DFT results

We ran LAK on Sn3Te4 in R-3m and found that its DOS within ~0.2 eV of E_F is 0.194 states/eV per atom.

We ran DFT (r2SCAN) on BiHfSr2O6 in P2_1/c and found that its E_form is -2.83 eV/atom.

We ran HSE12 on Cu2ZrSb in P6_3/mmc and found that its theoretical band gap is 0.00 eV.

We ran mBEEF on LuLiCl4 in I4_1/a and found that its orientationally averaged effective hole mass (harmonic average) is 1.134 m_0.

We ran DFT-PBEsol on Ni5Pt2Fe2Mn in P4mm (ε = -3.6% along [001], all other strain components zero) and found that its net magnetization is 1.15 μB per atom.

When Ni3Pt4Pd in I4/mmm is calculated with MACE-MPA-0 (machine-learned potential), the single-crystal elastic constant C44 is 95.92 GPa, the Poisson's ratio ν_H in the Hill approximation is 0.345, the aggregate compressional wave velocity V_P is 4.468 km/s, the v_t (polycrystal) is 2.173 km/s and the Debye temperature from elastic wave velocities is 301.7 K.

When ZrSiC2 in P3m1 is calculated with PET-OMat-S (machine-learned potential), the E_form is -0.03 eV/atom.

When ordered CdS0.2Se0.2Te0.6 in R3m (+4.5% (0001) biaxial strain) is calculated with hybrid DFT (HSE06), the cell parameter a is 4.686 angstrom, the cell parameter along the c axis is 53.18 angstrom, the crystal density is 5.201 g/cm^3, the average nearest-neighbour interatomic distance is 2.739 angstrom, the shortest Te–X distance (X in the first shell) is 2.835 angstrom and the first-shell Te bond distance (max.) is 2.857 angstrom.